When KrF₃ [P2₁/c] is calculated with rVV10 (remark: without LO-TO splitting), the highest Γ-point phonon frequency is 549 cm-1.

We ran PET-OMAD-S (machine-learned potential) on BiPd₈Mg₆As [P2/m] and found that its incompressibility is 105 GPa.

When Sn₆N₆TeS₂ [P3̄1m] is calculated with PBEsol, the elastic stiffness constant C33 is 175.8 GPa, the elastic stiffness constant C44 is 15.80 GPa, the Poisson's ratio (Voigt–Reuss–Hill average) is 0.395, the longitudinal wave velocity of the polycrystalline aggregate is 4.732 km s⁻¹, the aggregate shear-wave velocity VS is 1.972 km s⁻¹ and the Debye temperature from elastic constants is 264.7 K.

We ran rev-vdW-DF2 on WHf₂S₂Se₄ [P3m1] and found that its lattice parameter a is 3.476 Å, its unit cell dimension c is 19.76 Å, its calculated density is 7.395 g/cc, its mean nearest-neighbour distance is 2.597 Å, its shortest W–X distance (X in the first shell) is 2.495 Å and its d_max from W to its first coordination shell is 2.496 Å.